DFT results

Bi migration by the vacancy mechanism in TaN (P-62m) (on Ta's site, paired with a vacancy of Ta) was studied in r2SCAN, where its QTAIM (Bader) net atomic charge of Bi at the saddle point equals 0.85 e, its Bi magnetic moment at the saddle point equals 0 Bohr magnetons, its relaxation volume ΔV$_{rel}$ at the transition state equals 8.1 Å3 and its nearest bismuth-nitrogen distance at the transition state equals 2.29 Å.